PBE run on Sc2In [P63/mmc, hexagonal], neutral V(Sc) center (11-fold site), calculated in a cell of 36 atoms finished: average outward relaxation of the first-neighbor shell around the defect = -0.092 Å, maximum atomic displacement in the host lattice = 0.112 Å
PBE run on MoAl12 [Im-3], neutral B interstitial, 26-atom cell finished: maximum atomic displacement in the host lattice = 0.218 Å